DFT results

Q: What does r²SCAN give for monoclinic NaAgCd₄Ga₂Se₈ (space group Pm)?
A: The volume is 27.4 Å³/atom.